Calculated properties

compound  space group  functional  remark  bulk-to-shear modulus ratio  compressional wave velocity [km/s]  speed of sound (transverse waves) [km/s]  vm [km/s]  Debye temperature [K]  minimum lattice thermal conductivity [W/mK]
La₃Ir₄P₄  Immm  r²SCAN  metallic, and in good metals electrons carry most of the heat  1.91  4.92  2.73  3.04  341  0.82
CaMgPt₂Ge₂  P3̄m1  r²SCAN  metallic, and in good metals electrons carry most of the heat  2.45  4.06  2.09  2.34  261  0.65
C₆H₁₀CoO₆  C2/c  r²SCAN+U+rVV10  -  2.35  5.39  2.81  3.14  456  1.5
CaLaFeVO₆  Pc  r²SCAN+U  -  2.08  7.39  4.00  4.46  588  1.7
Ca₆Pt₂In  Immm  r²SCAN  metallic, and in good metals electrons carry most of the heat  1.99  3.65  2.00  2.23  217  0.45
Ba3Au4In7  C2/m  r²SCAN  metallic, and in good metals electrons carry most of the heat  3.21  2.86  1.34  1.51  150  0.35
Pt₂Se₃  R3̄m  r²SCAN+rVV10  metallic, and in good metals electrons carry most of the heat  1.72  3.20  1.83  2.03  222  0.51
MgRu₆Ga₅  Immm  r²SCAN  metallic, and in good metals electrons carry most of the heat  2.05  5.73  3.11  3.47  432  1.2